Simulation summary

formula; symmetry; theory; remark; result
Zr2Pd3Pt3; Pmmm; r2SCAN; -; "ħω_p (intraband, unscreened) 2.08 eV; minimum Drude plasma frequency over polarization directions 1.86 eV; first (lowest) plasmon energy 12.46 eV; solar absorptance of an opaque sample 43 %; visible light transmittance of a 10 nm film 8 %; hyperbolic spectral bandwidth Δ(ħω) 0.00 eV"
Pd6InO8; Fm-3m; r2SCAN; -; "plasma frequency ωp 1.58 eV; rms band velocity at the Fermi level 1.75 ×10⁵ m/s; resistivity–mean free path product (ρλ) 35.7 ×10⁻¹⁶ Ω m²"
UMn4P2; P4_2/mnm; r2SCAN; -; compression modulus 86 GPa
NiPd2Cu2; C2/m; r2SCAN; -; volume 12.8 Å³/atom
V5MoAl2; I4/mmm; r2SCAN; -; "imaginary part of the interband dielectric function at 3 eV 22; imaginary part of the interband dielectric function at 5 eV 9.5"
Tm3Ni7B2; P6_3/mmc; r2SCAN; -; "imaginary part of the interband dielectric function at 3 eV 12; imaginary part of the interband dielectric function at 5 eV 7.0"
Y4CO3; P2/c; r2SCAN; metallic, and in good metals electrons carry most of the heat; "B/G ratio 1.49; compressional wave velocity 6.89 km s⁻¹; speed of sound (transverse waves) 4.10 km s⁻¹; Debye velocity 4.54 km s⁻¹; ΘD 554 K; κph,min 1.4 W/m-K"
LaY2ZrN4; P2/m; r2SCAN; -; volume 14.8 Å³/atom
Ca2In3Sn4; C2/m; r2SCAN; metallic, and in good metals electrons carry most of the heat; "B/G ratio 2.17; compressional wave velocity 3.27 km s⁻¹; speed of sound (transverse waves) 1.74 km s⁻¹; Debye velocity 1.95 km s⁻¹; ΘD 193 K; κph,min 0.42 W/m-K"
Rb2KAcCl6; P2_1/c; r2SCAN+rVV10; -; "Rb 4p electron count per atom (filled states) 6.0; occupied Rb 4p band center relative to the valence band maximum -8.11 eV; K 3p electron count per atom (filled states) 6.0; occupied K 3p band center relative to the valence band maximum -10.61 eV; Ac 6d electron count per atom (filled states) 1.6; Ac 5f electron count per atom (filled states) 0.5"
ordered Ba0.5Sr1.5In; Pmc2_1; r2SCAN; -; "first-neighbor distance r(Sr–In) 3.39 angstrom; first-neighbor distance r(Ba–In) 3.66 angstrom"
Ca5Au2Zn; I4/mcm; r2SCAN; -; "reflectance at 450 nm 73 %; reflectance at 550 nm 75 %; reflectance at 633 nm 71 %; reflectance at 650 nm 72 %"
La2CoPt3Ge4; P-4m2; r2SCAN; -; compression modulus 129 GPa
LiNbO3-type FeScO3; -; r2SCAN+U; -; "C11 338 GPa; C12 168 GPa; C13 125 GPa; C33 267 GPa; C44 86.1 GPa; C14 10.9 GPa"
FeAlF6; R-3; r2SCAN+U; -; "B/G ratio 0.70; compressional wave velocity 5.40 km s⁻¹; speed of sound (transverse waves) 3.79 km s⁻¹; Debye velocity 4.11 km s⁻¹; ΘD 540 K; κph,min 1.4 W/m-K"
Sr2MnSbO6; I4/m; r2SCAN+U; -; C16 10.3 GPa